Computed values

Task: estimate the vdW-DF2 result for (benzene)(1,3-cyclohexadiene)ruthenium adsorbed on bare RuAl(110) (coverage 1.00 per nm², intact) (remark: partly dissociated, with a bond stretched by over 18%; at best metastable, as a reacted form is lower in r2SCAN+rVV10).
Answer: shortest bond from adsorbate Ru to surface Al 2.53 Å